Simulation summary

hybrid DFT (HSE06) predicts that GaCrMo2O8 (Immm) has a ΔH_f of -1.98 eV/atom.
r2SCAN+rVV10 predicts that AgMgAlS3 (C222_1) has a ΔH_f of -1.09 eV/atom.
DFT (r2SCAN) gives Ti3Mo2Tc2 (R-3m) a ΔH_f of -0.41 eV/atom.
r2SCAN+rVV10 predicts that B2AsP (I-42d) has a ΔH_f of -0.30 eV/atom.
r2SCANh predicts that GeAs (C2/m) has a ΔH_f of -0.04 eV/atom.
r2SCAN+rVV10 gives Ag2WS4 (I-42m) a ΔH_f of -0.34 eV/atom.
DFT (r2SCAN) predicts that Ba3Ca4H12Cl2 (P-6) has a ΔH_f of -0.95 eV/atom.
r2SCAN+rVV10 gives KBa5PtBi2 (Immm) (spin polarization neglected) a ΔH_f of -0.75 eV/atom.